First-principles data

formula & symmetry & case & theory & remark & result \\
\hline
baddeleyite-type hafnia & - & O-site S, O site with 3 Hf ligands, mean bond length 2.08 Å, net spin moment 0 μB when the charge is 0 and 1 μB when it is -1 & HISS + one-dimensional multiphonon theory with HSE06 coupling & from an extrapolated curve; near or past the s-wave limit, so it only shows fast capture; such values missed their lab check badly, and real capture can be far faster & σn (direct multiphonon, 300 K, q = 0) 3.4e-15 cm² \\
quartz (silica) & P3221, no. 154 & interstitial O, spin-polarized, total moment 0 μB at charge state 0 and 1 μB at charge state -1 & HISS + one-dimensional multiphonon theory with HSE06 coupling & a lower electronic state was found; one vibration describes it poorly; from an extrapolated curve; other routes probably dominate; such values missed their lab check badly, and real capture can be far faster & σn (direct multiphonon, 300 K, q = 0) 9.7e-23 cm² \\
InGaZnO4 & P2/m & Sb on Ga's site, with its cations ordered, net spin 1 μB at charge +1 and 0 μB at charge 0 & r2SCAN + one-dimensional multiphonon theory with HSE06 coupling & one charge is never the lowest (negative U); other routes probably dominate; such values missed their lab check badly, and real capture can be far faster & direct NMP hole capture cross section, 300 K, charge state 0 7e-19 cm² \\
wurtzite GaN & P63mc & Ir on Ga's site, net spin 2 μB at charge 0 and 3 μB at charge -1 & r2SCAN + one-dimensional multiphonon theory with HSE06 coupling & from an extrapolated curve; other routes probably dominate; such values missed their lab check badly, and real capture can be far faster & direct NMP hole capture cross section, 300 K, charge state -1 3.1e-23 cm² \\
diamond cubic silicon & Fd-3m, no. 227 & Cl on a lattice site, spin-polarized, total moment 1 μB at charge state +2 and 0 μB at charge state +1 & HSE06 + one-dimensional multiphonon theory & the spin is unsure; may be a broken-symmetry spin state; such values missed their lab check badly, and real capture can be far faster & direct NMP hole capture cross section, 300 K, charge state +1 1.1e-16 cm²; direct NMP hole capture cross section, 150 K, charge state +1 3.8e-17 cm²; direct NMP hole capture cross section, 450 K, charge state +1 1.7e-16 cm²; nonradiative hole capture coefficient at 300 K, direct multiphonon emission, for a centre initially in charge state +1 1.8e-09 cm³/s; activation energy of the hole capture cross section near 300 K for charge state +1 0.03 eV \\
beta-silicon nitride & - & Au interstitial, spin-polarized, total moment 1 μB at charge state 0 and 0 μB at charge state -1 & HISS + one-dimensional multiphonon theory with HSE06 coupling & such values missed their lab check badly, and real capture can be far faster & σn (direct multiphonon, 300 K, q = 0) 4.1e-21 cm² \\
4H-SiC & P63mc & B on C's site, on the quasi-cubic site of C, net spin 1 μB at charge 0 and 0 μB at charge -1 & r2SCAN + one-dimensional multiphonon theory with HSE06 coupling & from an extrapolated curve; near or past the s-wave limit, so it only shows fast capture; such values missed their lab check badly, and real capture can be far faster & direct NMP hole capture cross section, 300 K, charge state -1 4.3e-13 cm² \\